Mg3Cd2ZnSe6 (P1), P1 order with 50% unlike pairs by DFT-PBEsol → E − E(Cm order, 40% unlike pairs) -2.431 meV/atom